Al3PAs2 in P3m1, (0001)-plane biaxial strain: +0.5% | r²SCAN | calculated band gap: 1.78 eV
MoTaZr2C4 in C2/m, (100)-plane biaxial strain: +1.5% | GGA-PBE | calculated band gap: 0.00 eV
Al3GaPAs3 in R3m | mBJ | calculated band gap: 2.05 eV
SnTaS2Se2, isolated sheet, isotropic in-plane strain of +0.8% | revPBE | calculated band gap: 0.00 eV
In2GaP2Bi in P3m1, (0001)-plane biaxial strain: -1% | r²SCAN | calculated band gap: 0.00 eV
ScInN2 in P4/mmm, +0.5% uniaxial strain along [110] | GW (G₀W₀@PBE) | calculated band gap: 0.92 eV
GaB5N4P2 in Amm2, at 1 GPa | GFN1-xTB (tight binding) | calculated band gap: 0.00 eV
GaSc4YN6 in Cm, lattice fixed to that of YSc4InN6 | AM05 | calculated band gap: 0.30 eV
LuAlN2 in I41/amd | HSE06@PBE | calculated band gap: 2.38 eV
YErV2O8 in I-4, +3% biaxial strain in the (001) plane | HSE06 | calculated band gap: 4.17 eV
Si4N4Cl3Br, isolated sheet | GGA-PBEsol | calculated band gap: 2.68 eV
GeZrO4 in Pmn21, lattice fixed to that of HfZrO4 | r²SCAN | calculated band gap: 1.67 eV
thortveitite-type Mg2As2O7 in C2/m, -0.8% uniaxial strain along [100] | r²SCAN | calculated band gap: 3.93 eV
GaIn2Se2S, isolated sheet, uniaxially strained by +1.5% along a shortest lattice vector | HSE06@PBE | calculated band gap: 2.30 eV
SnHfS3O in Cm | HSE06@PBE | calculated band gap: 1.31 eV
VHfN2 in P-6m2 | HSE06 | calculated band gap: 0.00 eV